DFT results

Compound	Method	Remark	Thermochemical reaction threshold ΔE(0 K) [eV]
gas-phase ion-pair formation e⁻ + GeMe3(OH) → GeMe3⁺ + OH⁻ + e⁻	B2GP-PLYP-D3(BJ)//ωB97X-D3(BJ)	not checked against measurements	9.08
gas-phase dissociative electron attachment e⁻ + Si(nBu)F3 → Si(nBu)F2 + F⁻	ωB97M-V//ωB97X-D3(BJ)	not checked against measurements	3.74